{"compound": "Sr2IrH5", "space_group": "I4mm, #107", "system": "ε = +3.6% along [001], all other strain components zero", "method": "r2SCAN", "energy relative to the unstrained cell [meV/atom]": 5.213, "uniaxial stress, positive in tension [GPa]": 3.280}
{"compound": "MgCd3Zn2Se6", "space_group": "P3m1", "method": "PET-OMat-S (machine-learned potential)", "elastic constant C44 [GPa]": 15.64, "Poisson's ratio (Hill average)": 0.333, "longitudinal speed of sound in a polycrystal [km/s]": 3.806, "transverse speed of sound in a polycrystal [km/s]": 1.904, "elastic Debye temperature [K]": 211.2}
{"compound": "NiPt3Al8", "space_group": "Pm-3m, #221", "method": "HSE06", "bulk modulus [GPa]": 135}
{"compound": "Ti2GaB6", "space_group": "R-3m, #166", "method": "PBEsol", "remark": "without LO-TO splitting", "top optical phonon [cm-1]": 940}
{"compound": "Hf2V3Mn", "space_group": "R-3m, #166", "method": "MACE-MPA-0 (machine-learned potential)", "bulk modulus [GPa]": 162}
{"compound": "InRhTe2", "space_group": "R-3m, #166", "method": "PBEsol", "resistivity times mean free path, ρλ (mean over directions) [10⁻¹⁶ Ω m²]": 18.37, "resistivity times mean free path, ρλ (in the basal plane) [10⁻¹⁶ Ω m²]": 13.46, "resistivity times mean free path, ρλ (along c) [10⁻¹⁶ Ω m²]": 67.76, "Poisson's ratio (Hill average)": 0.443}
{"compound": "KBa2BiO5", "space_group": "Immm, #71", "method": "MACE-MPA-0 (machine-learned potential)", "bulk modulus [GPa]": 66}
{"compound": "Sr2PCl", "space_group": "R-3m, #166", "method": "optB88-vdW", "hole mass (harmonic mean over directions) [m_e]": 0.713}